Calculated properties

Formula & System & Functional & Remark & Absolute IR intensity A per cell (E-field perpendicular to the surface) [km/mol] \\
\hline
α-cristobalite SiO2(101) with 4.9 single silanols per nm² & band of the O-C stretch of CH3 bonded to O (mixed with the bend of CH bonded to two C and Hf; 2 modes per cell) at the reacting site after the step O-H* + Hf(MeCp)2Me(OMe) → O-Hf(MeCp)2(OMe)* + CH4, 1.6 nm² cell & rev-vdW-DF2 & not checked against measurements; the product may have lower forms & 57 \\